## BaAgIn5 (#123)
DFT-r2SCAN results
interband ε2 (3 eV): 7.0
interband ε2 (5 eV): 4.0

## YIrAl5 (#123)
DFT-r2SCAN results
electrons per atom (filled shells, Y 4d): 2.6
band centre from the Fermi level (filled shells, Y 4d): -2.67 eV
electrons per atom (filled shells, Ir 5d): 8.2
band centre from the Fermi level (filled shells, Ir 5d): -3.79 eV
electrons per atom (filled shells, Al 3p): 2.0
band centre from the Fermi level (filled shells, Al 3p): -3.61 eV

## MnCo5Ga2 (#139)
DFT-r2SCAN results
reflectance (450 nm): 48 %
reflectance (550 nm): 55 %
reflectance (633 nm): 56 %
reflectance (650 nm): 56 %

## PaCrAl (C2/m)
DFT-r2SCAN results
interband ε2 (3 eV): 19
interband ε2 (5 eV): 9.9